First-principles data

bare Ru(0001) vs. methylated a-SiO2 as a SiOCH model (2.8 nm⁻² Si-CH3, 1.4 nm⁻² OH), initial uptake of bis(ethylcyclopentadienyl)ruthenium after the inhibitor acetic acid (100 Pa; a layer with a one-molecule gap in each cell wherever it stays, which leaves SiOCH with none), precursor gas at 10 Pa by transition-state theory on rev-vdW-DF2//r2SCAN+rVV10 (no better than guessing on published processes) (remark: this method missed its lab check on sticking probabilities; first steps on ideal surfaces, not a film's selectivity; one patch of a glass that a learned potential made; the limits are for a further step that takes 1 s or no time; the slab may have a lower form; this approach missed its lab check on selectivity; uptake on Ru(0001) is rough; uptake on SiOCH may be too high) → log10 uptake-rate ratio, Ru(0001) over SiOCH, at 150 °C (lower bound) 7.2, maximum log10 ratio of uptake rates, Ru(0001) over SiOCH, at 150 °C (upper bound) 10.2